Computed values

DFT (r2SCAN) gives GaN8Si5 (space group Pm) (close pair) (remark: doubtful: it includes the strain energy of another functional's geometry) an interaction energy of the pair (negative for attraction) of 0.607 eV.
PET-OMat-S (machine-learned potential) predicts that Ge15P (space group C2/m) (far pair) has an interaction energy of the pair (negative for attraction) of 0.147 eV.
MACE-MPA-0 (machine-learned potential) predicts that Mg4Zn2O5Cl (space group Cm) (close pair) (remark: doubtful: the cells may differ in a second way, such as a distortion that only some of them made, so their differences needn't come from the stated change) has an interaction energy of the pair (negative for attraction) of -2.619 eV.
DFT (r2SCAN) gives B2Si13Sn15 (space group P1) (middle pair) (remark: doubtful) an interaction energy of the pair (negative for attraction) of 0.056 eV.
DFT (r2SCAN) gives In7SnSb6As2 (space group Cm) (far pair) (remark: doubtful: it includes the strain energy of another functional's geometry) an interaction energy of the pair (negative for attraction) of 0.460 eV.
DFT (PBEsol) predicts that AlPb5S2Se2Te2 (space group Cm) (far pair) (remark: doubtful) has an interaction energy of the pair (negative for attraction) of 0.341 eV.
DFT (PBEsol) gives Ag5Sb2Zn (space group Cm) (close pair) (remark: doubtful: the reference from which the result counts may be unsound) an interaction energy of the pair (negative for attraction) of 0.043 eV.
r2SCAN+D3(BJ) gives ClHf4S5Se2 (space group P3m1) (middle pair) an interaction energy of the pair (negative for attraction) of -0.011 eV.
PBE+D3(BJ) gives Ta2Pt2S5ClSe2 (space group Cm) (close pair) (remark: doubtful: the reference from which the result counts may be unsound) an interaction energy of the pair (negative for attraction) of -1.104 eV.
DFT-LDA predicts that CN7Si6 (space group Pm) (far pair) (remark: doubtful: it includes the strain energy of another functional's geometry) has an interaction energy of the pair (negative for attraction) of -0.052 eV.